{"compound": "c-[CH(O)CHCHCHCH]* + O* → c-[CCHCH(O)CHCH]* + OH* on Ir(100)", "method": "r2SCAN+rVV10//rev-vdW-DF2", "remark": "the same calculation in rev-vdW-DF2 missed its lab check; the barrier may be too low, as DFT didn't follow the whole path", "E_act vs. separately adsorbed reactants [eV]": 1.33}
{"compound": "surface reaction Rh(acac)2(ads) + H(ads) → Rh(acac)(ads) + Hacac(ads) on Rh(100)", "system": "Hacac: acetylacetone (enol), acac: acetylacetonate", "method": "optB88-vdW//rev-vdW-DF2", "remark": "the same calculation in rev-vdW-DF2 missed its lab check; the saddle is only one stage's, and another may be higher; DFT didn't follow the whole path", "E_act vs. separately adsorbed reactants [eV]": 1.14}
{"compound": "the reaction Zr(CH3)CpCl2* + H* → ZrCpCl2* + CH4* on Al-terminated D023-ZrAl3(110)", "method": "rev-vdW-DF2", "remark": "this method missed its lab check", "E_act vs. separately adsorbed reactants [eV]": 0.82}
{"compound": "MoCl4* + Si* → MoCl3* + SiCl* on Mo(321) (5.4 Si/nm² precoverage)", "system": "in-plane cell area 1.11 nm²", "method": "optB88-vdW//rev-vdW-DF2", "remark": "the same calculation in rev-vdW-DF2 missed its lab check on clean surfaces' barriers; it may split as it lands", "E_act vs. separately adsorbed reactants [eV]": 0.34}